Q: What does DFT-HSE06 give for the N–S complex (N(Si)–S(Si)) in c-Si (in its lowest form at each charge) (remark: a charge isn't stable at this strain)?
A: The transition level above the valence band top at -2% biaxial strain in the (001) plane in the most favourable orientation (+1/0) is 0.894 eV and the transition level above the valence band top at +2% biaxial strain in the (001) plane in the most favourable orientation (+1/0) is 0.854 eV.